DFT results

AlOCl (P42/nmc) / r²SCAN / net magnetization: 0.00 Bohr magnetons per atom
Na2PdTe (Fm-3m), no spin / r²SCAN+rVV10 / formation energy: -0.40 eV/atom
KLiGeF6 (R3) / DD-r²SCANH with spin-orbit coupling / calculated band gap: 13.62 eV
Ba2Mn3Sb2Te2 (P-4m2) / r²SCAN / formation energy: -0.97 eV/atom